Simulation summary

crystal & space group & method & energy of formation [eV per atom] \\
\hline
InGaAsP & Pmm2 & TPSS & -0.26 \\
TaSbO$_{5}$ & Pmmm & MACE-MPA-0 (machine-learned potential) & -2.18 \\